Simulation summary

With ωB97M-V//ωB97X-D3(BJ), we obtain for the gas-phase dissociation Mg(OH)(dmap)⁻ → Mg(dmap)⁻ + OH (dmap: 1-dimethylamino-2-propoxo) (remark: not checked against measurements; the ion is at best metastable; a dipole-bound anion wouldn't show in this basis) a dissociation energy at 0 K of 3.98 eV.
Calculations on monoclinic (P21/c) HfO2 with Sr on 3.12% of the cation sites and Nb on 6.25% of the cation sites (stress-free, one quasi-random Hf29Nb2SrO64 cell) with DFT-LDA yield a mean static permittivity (at fixed strain) of 18.5, a lowest principal static permittivity (at fixed strain) of 14.8, a middle principal static permittivity (at fixed strain) of 19.4 and a highest principal static permittivity (at fixed strain) of 21.4.
Calculations on an O atom (of a hydroxyl; neighbours In at 2.12 Å (which has 6 O), In at 2.12 Å (5 O), In at 2.64 Å (6 O); H at 0.972 Å; 0.97 Å from the defect) at two interstitial H from a split H2 (charge 0; as one H on metal and a hydroxyl; the metals nearest to either H are In at 1.8 Å, Ga at 2.3 Å, In at 2.7 Å, In at 2.7 Å and In at 2.8 Å) in a-InGaO (In:Ga = 1:1) with LAK on r2SCAN geometries (remark: such values missed their lab check; a learned potential made the glass) yield a quadrupole coupling C_Q of ¹⁷O of -5.82 MHz and a field-gradient asymmetry η of 0.58.
Calculations on the etch reaction of GeH(GeH3)2-GeH3 with NH4⁺/HF2⁻ (germanium cluster model, Ge-Ge bond breaking, aqueous) (with 3 extra waters treated explicitly, 1 mol L⁻¹ preassembled etchant, direct pathway involving no adduct) with PBE0-D3(BJ)/SMD//B3LYP-D4 (remark: this method missed its lab check; the vibrations don't confirm a saddle) yield a Gibbs energy of the second transition state relative to the separated reactants (H transfer, 25 °C) of 161.2 kJ/mol.
Calculations on aqueous [Cu(C6H6NO6)(H2O)2]⁻ (octahedral, doublet, ligand bound by 1 amine N and 3 carboxyl O; ligand, in any protonation state: nitrilotriacetate) with B3LYP-D4/C-PCM with no outer waters yield a shortest bond length from Cu to the ligand's carboxyl O of 1.982 Å, a longest bond length from Cu to the ligand's carboxyl O of 2.265 Å, a bond length from Cu to the ligand's amine N of 2.046 Å, a shortest bond length from Cu to water of 2.053 Å and a longest bond length from Cu to water of 2.566 Å.
Calculations on Sc(Me-amd)3 adsorbed on Al/Sc-terminated Al3Sc(111) precovered with 3.4 C2H5 per nm² (2.03 nm² cell, Me-amd: N,N'-dimethylacetamidinate) with rev-vdW-DF2 yield a shortest bond from adsorbate Sc to surface Al of 2.96 Å, a shortest bond from adsorbate Sc to surface Sc of 3.47 Å, a shortest bond from adsorbate N to surface Sc of 2.28 Å, a shortest bond from adsorbate N to surface Al of 2.05 Å, a longest Sc-N bond length within the adsorbate of 2.44 Å and a longest C-N bond length within the adsorbate of 1.47 Å.
Calculations on an O atom (bonded to 1 In and 3 Zn; 3.82 Å from the defect) at an O vacancy (charge +2; the missing O was bonded to 4 Zn; nearest metals Zn at 1.9 Å, Zn at 2.0 Å, Zn at 2.1 Å, Zn at 2.9 Å and Zn at 3.3 Å) in a-InZnO (In:Zn = 1:5) with HSE06 on r2SCAN geometries (remark: such values missed their lab check; a learned potential made the glass) yield a quadrupole coupling C_Q of ¹⁷O of 2.89 MHz.
With rev-vdW-DF2, we obtain for the AlH(CH3)2* → Al(CH3)2* + H* step on a η2-CuAl(001) slab with Al/Cu termination, Miller indices referred to axes b < c < a (remark: this method missed its lab check) an activation barrier from the adsorbed reactant of 0.68 eV and an energy of the transition state relative to the gas-phase reactant of -1.08 eV.
With binary-encounter-Bethe (BEB) theory on Hartree-Fock orbitals with an ωB97M-V threshold, we obtain for gaseous WCl5(thf) (name: pentachloro(tetrahydrofuran)tungsten) (remark: not checked against measurements; its ionization threshold is unsure) a peak total electron-impact ionization cross section of 29.6 Å² and an electron energy at the peak of the ionization cross section of 76 eV.
With HSE06 on r2SCAN geometries, we obtain for an O atom (bonded to 2 In and 1 Ga; 3.29 Å from the defect) at an O vacancy holding two H (charge +2; as one H on metal and a hydroxyl; the missing O was bonded to 2 In and 1 Ga; nearest metals Ga at 1.8 Å, In at 2.1 Å, In at 2.5 Å, Ga at 2.9 Å and Zn at 3.1 Å) in amorphous In-Ga-Zn oxide (In:Ga:Zn = 2:3:1) (remark: such values missed their lab check; a learned potential made the glass) a quadrupole coupling C_Q of ¹⁷O of 5.49 MHz.
With r2SCAN+rVV10, we obtain for the reaction Cl* + H* → HCl (ligand's removal by adsorbed hydrogen; following HCl → Cl* + H*) on bare Cu(111) (0.88 nm² cell) a H-Cl distance at the transition state (a bond that the reaction forms) of 1.57 Å, a H-Cu distance at the transition state (a bond that the reaction breaks, shortest of 3) of 1.92 Å, a H-Cu distance at the transition state (a bond that the reaction breaks, longest of 3) of 3.12 Å, a Cl-Cu distance at the transition state (a bond that the reaction breaks, shortest of 3) of 2.45 Å, a Cl-Cu distance at the transition state (a bond that the reaction breaks, longest of 3) of 3.87 Å and a lower bound on the transition state's imaginary frequency of 697 cm-1.
With transition-state theory on RPBE with r2SCAN+rVV10's prefactor, we obtain for a single Zr adatom at a B step (with a triangular microfacet) of Ir(111) (remark: the same calculation in r2SCAN+rVV10 missed its lab check on barriers) a rate per path of descending the step by a hop (25 °C) of 0.90 s⁻¹, a rate per path of descending the step by a hop (100 °C) of 280 s⁻¹, a rate per path of descending the step by a hop (250 °C) of 190000 s⁻¹ and a rate per path of descending the step by a hop (400 °C) of 7.3e+06 s⁻¹.
With B3LYP-D4/C-PCM with no outer waters, we obtain for [Cu(H2PO4)2(H2O)]− in water (trigonal planar, singlet, ligand bound by 2 phosphoryl O, protonated at phosphoryl O ×4; ligand, in any protonation state: phosphate) a highest harmonic wavenumber of 3832 cm-1.
With r2SCAN+rVV10//rev-vdW-DF2, we obtain for the reaction RuCl2(CO)3* + H* → RuCl(CO)3* + HCl* on Ru/Si-terminated CsCl-type RuSi(110) precovered with 10.3 H per nm² (cell cross-section 0.97 nm^2) (remark: the same calculation in rev-vdW-DF2 missed its lab check on clean surfaces' barriers; an adsorbed state may be short-lived) an activation barrier from the separately adsorbed reactants of 1.61 eV.
With HISS, we obtain for an As-vacancy defect close to the Al2O3-on-InAs(001) interface (InAs termination: In) (8.2 Å into the InAs from interface 2, the lower cation-terminated (001) face of InAs against Al2O3, at a site bonded to 4 In) (remark: one site in one model; one charge is only metastable; a charge may be bound only by the small cell; the same calculation in HSE06 missed its lab check) a transition level above valence band of InAs (-1/-2) of 1.40 eV.
Calculations on a nearest-neighbor Mn(Ga)–Vac(Ga) pair in wurtzite gallium nitride in #186 (charge +1, spin 2, about C1 symmetry, nucleus: N with 3 Ga at 1.93 Å, 5.13 Å from the atom with the most spin) with r2SCAN on HSE06 geometries (remark: a state with opposed spins is lower; the ground state is unsure; in a test radical the isotropic part was over 25% off the all-electron value) yield an isotropic ¹⁴N hyperfine coupling a of 14.7 MHz and an axial ¹⁴N hyperfine coupling b (A∥ = a + 2b) of 8.91 MHz.